β-PaH3 (Pm-3n) by r²SCAN → magnetization M 0.4 μB per atom
Pu2Zr2O7 (Fd-3m) by r²SCAN shifted to the HSE06 gap → refractive index n (λ → ∞) 2.17, optical dielectric constant 4.71, refractive index at 589 nm 2.29, threshold energy for direct absorption of 1 per micrometer 2.54 eV, calculated optical absorption onset relative to Eg 0.07 eV, threshold energy for direct absorption of 10 per micrometer 2.97 eV
Ba2Mg6PdGa (R-3m) by r²SCAN → PDOS(EF) of barium 5d orbitals per eV per atom of Ba 0.90, PDOS(EF) of palladium 4d orbitals per eV per atom of Pd 0.11, PDOS(EF) of gallium 4s orbitals per eV per atom of Ga 0.029, PDOS(EF) of gallium 4p orbitals per eV per atom of Ga 0.36
SrCa2Ag6 (P6/mmm) by r²SCAN → elastic shear modulus 17.5 GPa, Young's modulus 46.5 GPa, ν 0.33, density 6.16 g/cm^3, B 40.0 GPa, A^U 0.58